DFT results

LAK on r2SCAN geometries run on amorphous indium gallium zinc oxide with an atomic ratio of In:Ga:Zn = 1:4:1, O atom (bonded to 2 Ga and 1 Zn at 1.86 to 2.03 Å), defect-free, quenched sample 6 (remark: such values missed their lab check; a learned potential made the glass; the sign means little, as η is near 1) finished: electric quadrupole coupling constant C_Q of the O-17 nucleus = -5.04 MHz
LAK on r2SCAN geometries run on a-InGaO (In:Ga = 1:5), O atom (neighbours Ga at 1.90 Å (which has 4 O), Ga at 1.98 Å (4 O), Ga at 2.01 Å (4 O); 1.87 Å from the defect) at an O vacancy (charge +2; the missing O was bonded to 3 Ga; nearest metals Ga at 1.8 Å, Ga at 1.9 Å, Ga at 3.3 Å, Ga at 3.5 Å and Ga at 3.6 Å) (remark: such values missed their lab check; a learned potential made the glass; includes a lasting rearrangement of the glass) finished: electric quadrupole coupling constant C_Q of the O-17 nucleus = 7.16 MHz, η (EFG) = 0.36
LAK on r2SCAN geometries run on amorphous In-Ga-Zn oxide (In:Ga:Zn = 3:2:1), O atom (bonded to 2 In and 1 Zn; 3.62 Å from the defect) at interstitial H (charge -1; as H on metal; nearest metals In at 1.8 Å, In at 2.2 Å, Ga at 3.0 Å, Zn at 3.6 Å and In at 3.7 Å) (remark: such values missed their lab check; a learned potential made the glass; usually not the lowest form at this charge; includes a lasting rearrangement of the glass) finished: electric quadrupole coupling constant C_Q of the O-17 nucleus = 3.50 MHz
r2SCAN with semicore states run on amorphous indium gallium zinc oxide with an atomic ratio of In:Ga:Zn = 2:3:1, O atom (bonded to 3 Ga and 1 Zn at 1.94 to 2.11 Å), defect-free, quenched sample 5 (remark: such values missed their lab check; a learned potential made the glass) finished: electric quadrupole coupling constant C_Q of the O-17 nucleus = 1.64 MHz
r²SCAN run on a-GaZnO (Ga:Zn = 5:1), O atom (bonded to 3 Ga; 2.80 Å from the defect) at an O vacancy (charge 0; the missing O was bonded to 2 Ga and 1 Zn; nearest metals Ga at 1.2 Å, Ga at 1.6 Å, Zn at 2.5 Å, Ga at 3.1 Å and Ga at 3.3 Å) (remark: such values missed their lab check; a learned potential made the glass) finished: electric quadrupole coupling constant C_Q of the O-17 nucleus = 6.27 MHz, η (EFG) = 0.27
HSE06 on r2SCAN geometries run on a-InZnO (In:Zn = 1:2), O atom (bonded to 2 In and 2 Zn; 3.64 Å from the defect) at interstitial H (charge -1; as a hydroxyl; nearest metals Zn at 2.3 Å, Zn at 2.4 Å, In at 2.8 Å, Zn at 3.0 Å and In at 3.0 Å) (remark: such values missed their lab check; a learned potential made the glass; it may ionize in a larger cell; metals trap two of the electrons, and in HSE06 such forms are almost never as stable as charge +1; the sign means little, as η is near 1) finished: electric quadrupole coupling constant C_Q of the O-17 nucleus = -1.90 MHz
r²SCAN run on a-GaZnO (Ga:Zn = 1:2), O atom (bonded to 1 Ga and 2 Zn; to 1 Ga and 3 Zn without the defect; 2.17 Å from the defect) at an O vacancy (charge +2; the missing O was bonded to 1 Ga and 3 Zn; nearest metals Ga at 2.1 Å, Zn at 2.4 Å, Zn at 2.4 Å, Zn at 2.6 Å and Zn at 3.3 Å) (remark: such values missed their lab check; a learned potential made the glass; includes a lasting rearrangement of the glass) finished: electric quadrupole coupling constant C_Q of the O-17 nucleus = 4.76 MHz, η (EFG) = 0.79
HSE06 on r2SCAN geometries run on amorphous InGaZnO₄ with a low mass density of 5.24 g cm⁻³, O atom (neighbours Ga at 1.78 Å (which has 4 O), Ga at 1.89 Å (4 O), Zn at 1.93 Å (4 O); 3.51 Å from the defect) at an O vacancy with one H 4.2 Å away (charge -1; as H on metal; the missing O was bonded to 2 In and 1 Zn; the metals nearest to the vacant site are In at 1.6 Å, In at 1.8 Å, Zn at 2.2 Å, Zn at 2.6 Å and In at 3.4 Å) (remark: such values missed their lab check; a learned potential made the glass; metals trap two of the electrons, and in HSE06 such forms are almost never as stable as charge +1) finished: electric quadrupole coupling constant C_Q of the O-17 nucleus = 5.34 MHz, η (EFG) = 0.48
LAK on r2SCAN geometries run on am-Ga₂O₃, O atom (neighbours Ga at 1.85 Å (which has 4 O), Ga at 1.91 Å (3 O), Ga at 1.92 Å (4 O); 2.61 Å from the defect) at interstitial H (charge -1; as H on metal; nearest metals Ga at 1.5 Å, Ga at 2.2 Å, Ga at 2.7 Å, Ga at 2.8 Å and Ga at 2.9 Å) (remark: such values missed their lab check; a learned potential made the glass; usually not the lowest form at this charge) finished: electric quadrupole coupling constant C_Q of the O-17 nucleus = 5.53 MHz, η (EFG) = 0.65
HSE06 on r2SCAN geometries run on amorphous indium gallium zinc oxide with an atomic ratio of In:Ga:Zn = 1:3:6, O atom (bonded to 4 Zn; 3.35 Å from the defect) at interstitial H (charge +1; as a hydroxyl; nearest metals Ga at 2.4 Å, Ga at 2.5 Å, Zn at 2.6 Å, Zn at 2.7 Å and Ga at 2.9 Å) (remark: such values missed their lab check; a learned potential made the glass) finished: electric quadrupole coupling constant C_Q of the O-17 nucleus = 1.67 MHz
r²SCAN run on a-InZnO (In:Zn = 5:1), O atom (bonded to 3 In and 1 Zn; 3.26 Å from the defect) at an O vacancy (charge 0; the missing O was bonded to 2 In and 2 Zn; nearest metals In at 1.6 Å, Zn at 1.9 Å, In at 2.2 Å, Zn at 2.7 Å and In at 3.8 Å) (remark: such values missed their lab check; a learned potential made the glass; it may ionize in a larger cell) finished: electric quadrupole coupling constant C_Q of the O-17 nucleus = -1.93 MHz, η (EFG) = 0.84
r²SCAN run on amorphous In-Zn oxide (In:Zn = 1:3), O atom (bonded to 1 In and 3 Zn; 3.89 Å from the defect) at an O vacancy (charge +2; the missing O was bonded to 1 In and 3 Zn; nearest metals Zn at 2.3 Å, In at 2.3 Å, Zn at 2.6 Å, Zn at 2.7 Å and Zn at 2.7 Å) (remark: such values missed their lab check; a learned potential made the glass) finished: electric quadrupole coupling constant C_Q of the O-17 nucleus = 1.33 MHz, η (EFG) = 0.29
HSE06 on r2SCAN geometries run on amorphous indium gallium zinc oxide with an atomic ratio of In:Ga:Zn = 4:1:1, O atom (bonded to 4 In; 2.27 Å from the defect) at an O vacancy (charge +2; the missing O was bonded to 4 In; nearest metals In at 2.0 Å, In at 2.6 Å, In at 2.6 Å, In at 2.7 Å and In at 3.6 Å) (remark: such values missed their lab check; a learned potential made the glass; includes a lasting rearrangement of the glass; the sign means little, as η is near 1) finished: electric quadrupole coupling constant C_Q of the O-17 nucleus = -1.11 MHz
HSE06 on r2SCAN geometries run on amorphous In-Zn oxide (In:Zn = 2:1), O atom (bonded to 2 In and 2 Zn; 3.62 Å from the defect) at interstitial H (charge +1; as a hydroxyl; nearest metals In at 2.6 Å, In at 2.6 Å, In at 2.7 Å, Zn at 2.8 Å and Zn at 2.9 Å) (remark: such values missed their lab check; a learned potential made the glass) finished: electric quadrupole coupling constant C_Q of the O-17 nucleus = 2.34 MHz
r2SCAN with semicore states run on a-InGaO (In:Ga = 1:2), O atom (bonded to 1 In and 3 Ga at 1.90 to 2.19 Å), defect-free, quenched sample 7 (remark: such values missed their lab check; a learned potential made the glass; the sign means little, as η is near 1) finished: electric quadrupole coupling constant C_Q of the O-17 nucleus = 2.77 MHz
r²SCAN run on amorphous In-Ga oxide (In:Ga = 2:1), O atom (bonded to 2 In and 1 Ga; 3.19 Å from the defect) at an O vacancy (charge 0; the missing O was bonded to 1 In and 2 Ga; nearest metals In at 1.8 Å, Ga at 1.8 Å, Ga at 2.7 Å, Ga at 3.0 Å and In at 3.6 Å) (remark: such values missed their lab check; a learned potential made the glass; the structure isn't a minimum in HSE06; it may ionize in a larger cell; the sign means little, as η is near 1) finished: electric quadrupole coupling constant C_Q of the O-17 nucleus = 4.81 MHz, η (EFG) = 0.90
r2SCAN with semicore states run on amorphous indium gallium zinc oxide with an atomic ratio of In:Ga:Zn = 3:1:1, O atom (bonded to 1 In, 1 Ga and 1 Zn at 1.82 to 2.17 Å), defect-free, quenched sample 6 (remark: such values missed their lab check; a learned potential made the glass) finished: electric quadrupole coupling constant C_Q of the O-17 nucleus = 4.74 MHz
LAK on r2SCAN geometries run on a-GaZnO (Ga:Zn = 1:1), O atom (bonded to 3 Ga and 1 Zn at 1.90 to 2.12 Å), defect-free, quenched sample 4 (remark: such values missed their lab check; a learned potential made the glass) finished: electric quadrupole coupling constant C_Q of the O-17 nucleus = 3.00 MHz
HSE06 on r2SCAN geometries run on a-GaZnO (Ga:Zn = 1:5), O atom (bonded to 1 Ga and 2 Zn; 1.67 Å from the defect) at interstitial H (charge +1; as a hydroxyl; nearest metals Zn at 2.5 Å, Ga at 2.5 Å, Zn at 2.5 Å, Zn at 2.6 Å and Zn at 2.7 Å) (remark: such values missed their lab check; a learned potential made the glass) finished: electric quadrupole coupling constant C_Q of the O-17 nucleus = 4.49 MHz
HSE06 on r2SCAN geometries run on amorphous Ga-Zn oxide (Ga:Zn = 2:1), O atom (bonded to 2 Ga and 1 Zn; to 2 Ga and 2 Zn without the defect; 2.50 Å from the defect) at an O vacancy (charge +2; the missing O was bonded to 2 Ga and 1 Zn; nearest metals Ga at 2.0 Å, Ga at 2.3 Å, Zn at 2.5 Å, Ga at 3.1 Å and Ga at 3.4 Å) (remark: such values missed their lab check; a learned potential made the glass; includes a lasting rearrangement of the glass; the sign means little, as η is near 1) finished: electric quadrupole coupling constant C_Q of the O-17 nucleus = 4.47 MHz
LAK on r2SCAN geometries run on amorphous In-Zn oxide (In:Zn = 1:5), O atom (bonded to 3 In and 1 Zn; 3.78 Å from the defect) at interstitial H (charge +1; as a hydroxyl; nearest metals Zn at 2.3 Å, Zn at 2.4 Å, In at 2.5 Å, In at 2.7 Å and Zn at 2.9 Å) (remark: such values missed their lab check; a learned potential made the glass) finished: electric quadrupole coupling constant C_Q of the O-17 nucleus = 2.32 MHz
HSE06 on r2SCAN geometries run on a-InGaO (In:Ga = 3:1), O atom (bonded to 3 In and 1 Ga; 3.84 Å from the defect) at interstitial H (charge -1; as a hydroxyl; nearest metals In at 2.4 Å, In at 2.6 Å, In at 2.8 Å, In at 2.8 Å and In at 3.5 Å) (remark: such values missed their lab check; a learned potential made the glass; it may ionize in a larger cell; metals trap two of the electrons, and in HSE06 such forms are almost never as stable as charge +1; includes a lasting rearrangement of the glass) finished: electric quadrupole coupling constant C_Q of the O-17 nucleus = 2.14 MHz
LAK on r2SCAN geometries run on amorphous In-Ga oxide (In:Ga = 1:1), O atom (bonded to 3 In and 1 Ga at 1.84 to 2.32 Å), defect-free, quenched sample 7 (remark: such values missed their lab check; a learned potential made the glass) finished: electric quadrupole coupling constant C_Q of the O-17 nucleus = -1.87 MHz
LAK on r2SCAN geometries run on amorphous indium gallium zinc oxide with an atomic ratio of In:Ga:Zn = 2:1:3, O atom (bonded to 1 Ga and 3 Zn; 2.15 Å from the defect) at an O vacancy (charge +2; the missing O was bonded to 2 Ga and 1 Zn; nearest metals Ga at 1.4 Å, Zn at 2.2 Å, Ga at 2.5 Å, Zn at 2.7 Å and Zn at 2.8 Å) (remark: such values missed their lab check; a learned potential made the glass; includes a lasting rearrangement of the glass) finished: electric quadrupole coupling constant C_Q of the O-17 nucleus = 2.81 MHz
HSE06 on r2SCAN geometries run on amorphous indium gallium zinc oxide with an atomic ratio of In:Ga:Zn = 10:1:1, O atom (bonded to 4 In; 3.36 Å from the defect) at an O vacancy (charge +2; the missing O was bonded to 3 In and 1 Ga; nearest metals Ga at 2.0 Å, In at 2.3 Å, In at 2.4 Å, In at 2.9 Å and In at 3.5 Å) (remark: such values missed their lab check; a learned potential made the glass; includes a lasting rearrangement of the glass) finished: electric quadrupole coupling constant C_Q of the O-17 nucleus = -3.29 MHz